With rev-vdW-DF2, we obtain for the reaction Rh(Cp)* → Rh(cyclo[CCHCHCHCH])* + H* on Rh(211) (remark: this method missed its lab check) an activation energy (Ea) relative to the adsorbed reactant state of 1.01 eV.
With RPBE//rev-vdW-DF2, we obtain for the reaction Ru(chd)(CO)3* → Ru(chd)(CO)2* + CO* on Ru(0001) precovered with 7.5 NH per nm² (1.59 nm² cell, chd: 1,3-cyclohexadiene) (remark: the reactant is unbound in this method, so this means little; the top lies below the separated reactants or products) an activation energy (Ea) relative to the adsorbed reactant state of -0.03 eV.
With rev-vdW-DF2, we obtain for the surface reaction MoO_ad → Mo_ad + O_ad on C/Mo(110) (C precoverage 7.1 atoms nm⁻²) (slab area 1.12 × 10⁻¹⁴ cm² per cell) (remark: this method missed its lab check on clean surfaces' barriers; the surface itself rearranges; the layer rearranges into a higher form than its reference, and a lower one may exist; the layer has a lower arrangement that the search missed; the search may have missed a lower arrangement of the layer; may include a further rebuilding of the surface; only an estimate, as no saddle converged) an activation energy (Ea) relative to the adsorbed reactant state of 0.92 eV.
With RPBE//rev-vdW-DF2, we obtain for the reaction IrCl* → Ir* + Cl* on Ir(111) precovered with 9.7 O per nm² (1.03 nm² cell) (remark: the layer rearranges into a higher form than its reference, and a lower one may exist; the barrier may be too high, as the path starts above the reactants' lowest state; the saddle has no imaginary mode on a rigid slab; the search may have missed a lower arrangement of the layer) an activation energy (Ea) relative to the adsorbed reactant state of 2.62 eV and an ETS − E(separately adsorbed products) of 1.75 eV.
Calculations on the reaction SiCl3CH3* → CH3* + SiCl3* on Si-terminated PtSi(011) (axes b < a < c) with optB88-vdW//rev-vdW-DF2 (remark: the same calculation in rev-vdW-DF2 missed its lab check) yield an activation energy (Ea) relative to the adsorbed reactant state of 1.73 eV and a transition-state energy referenced to the vapor-phase reactant of 1.20 eV.